Computed values

low-density non-crystalline InGaZnO$_4$ (mass density 4.75 g/cm³), O atom (bonded to 2 In and 1 Zn; 3.05 Å from the defect) at interstitial H (charge +1; as a hydroxyl; nearest metals Zn at 2.3 Å, Zn at 2.4 Å, In at 2.6 Å, Zn at 2.7 Å and Ga at 2.9 Å); HSE06 on r²SCAN geometries (remark: such values missed their lab check; a learned potential made the glass); ¹⁷O C_Q 5.47 MHz